Calculated properties

Formula & Symmetry & Functional & Remark & Energy of mixing from BaTiO3 and SrTiO3 in the Amm2 structure [meV/atom] \\
\hline
BaSrTi$_2$O$_6$ & Imm2 & TPSS & doubtful: it includes the strain energy of another functional's geometry & 8.265 \\